reaction MoO2Br2(g) + 5 Si2Cl6(g) + 2 H2(g) → MoSi2(s) + 1/2 SiBr4(g) + 15/2 SiCl4(g) + 2 H2O(g) / CCSD(T) with measured sublimation enthalpies and rev-vdW-DF2's formation energy of the solid / reaction enthalpy at 298 K -4.49 eV
loss of H⁺ from the neutral complex [Ca(C₆H₄O₂)(H₂O)₆] to give [Ca(C₆H₄O₂)(OH)(H₂O)₅]⁻ in water, ligand, in any protonation state: catecholate / LC-ωPBE-D3(BJ)/SMD//B3LYP-D4 with no outer waters and a literature proton hydration energy (remark: the same calculation in ωB97M-V/SMD missed its lab check; the method's mean absolute error on like measurements is 4.1 log units) / pKa at 25 °C 18.6
reaction Si₃H₈* → SiH₃SiH₂* + SiH₃* on Si-terminated NiSi₂(111) precovered with 5.2 CH₂CHCH₂ per nm², 1.15 nm² cell / harmonic transition-state theory on RPBE//rev-vdW-DF2 (remark: the layer has a lower arrangement that the search missed; the surface itself rearranges; the search may have missed a lower arrangement of the layer; no saddle, and the path may rise further) / log10 of the reaction probability per collision from the gas (300 °C, if the layer doesn't block it) -31.8
tetragonal (P42/nmc) Hf0.5Zr0.5O2 with Ca on 6.25% of the cation sites and Ta on 12.5% of the cation sites, stress-free, one quasi-random Hf13Zr13Ta4Ca2O64 cell / r2SCAN (remark: the same calculation in r2SCAN+rVV10 missed its lab check; the tetragonal cell is distorted, and is tetragonal only on average; linear only in small fields) / mean static permittivity (at fixed strain) 35.1 / lowest principal static permittivity (at fixed strain) 18.4 / middle principal static permittivity (at fixed strain) 38.5 / highest principal static permittivity (at fixed strain) 48.4
rhombohedral yttrium oxide fluoride (space group R3̄m), Be atom occupying an Y lattice site (Be_Y) / r2SCAN / Bader charge of the Be atom (defect charge +3) 1.78 e / Bader charge of the Be atom (defect charge +1) 1.77 e / Bader charge of the Be atom (defect charge -1) 1.76 e
chlorine-terminated m-HfO₂(1̄11) with a Cl surface density of 9.2 nm⁻², reaction Hf(NH2)* + Cl* + NH3(g) → Hf(NH2)2* + HCl(g) at a top Hf atom (originally bonded to 4 O and 3 Cl), 1.31 nm² cell / HSE06-D3(BJ)//r2SCAN+rVV10 (remark: not checked against measurements; a state may be metastable; includes the strain of a crowded layer; may include a rearrangement of the surface) / reaction energy of the ligand's uptake 0.15 eV
loss of H⁺ and H₂O from [Mn(C₂H₈N₂)(H₂O)₄]²⁺ to give [Mn(C₂H₈N₂)(OH)(H₂O)₂]⁺ in aqueous solution, ligand, in any protonation state: ethylenediamine / ωB97M-V/C-PCM//B3LYP-D4 with no outer waters and a literature proton hydration energy (remark: the same calculation in ωB97M-V/SMD missed its lab check) / pKa at 25 °C 10.2
zinc-blende gallium(III) arsenide (space group F4̄3m), Ga-N pair (Ga_As–N_As), charge +1, spin 1/2, about C1 symmetry, nucleus: As with 4 Ga at 2.44 to 2.54 Å, 3.83 Å from the atom with the most spin / DD-PBE0 on HSE06 geometries / quadrupole coupling eQVzz/h of ⁷⁵As 24.9 MHz / net spin on the atom (in its Voronoi cell) 0.053 electrons